Computed values

When CaMgZnN2 (P3m1) is calculated with DFT-r2SCAN, the average electron effective mass is 0.20 m₀.

We ran DFT-PBEsol on MgPt₂ZnSn₂ (P4̄m2, #115) and found that its formation energy from the elements is -0.55 eV per atom.